DFT results

interstitial H near the interface of SiO2 on 4H-SiC(1-100), 1.8 Å into the amorphous SiO2 from interface 2, bonded to 1 O at charge +1, bonded to 1 O at charge -1; TASK (remark: one site in one model; involves a charge that breaks a bond of the interface's own; the H stays a proton, with its electrons on the stack's own atoms; the same calculation in HSE06 missed its lab check); +1/0 CTL referenced to the 4H-SiC VBM 0.17 eV; 0/-1 CTL referenced to the 4H-SiC VBM 1.05 eV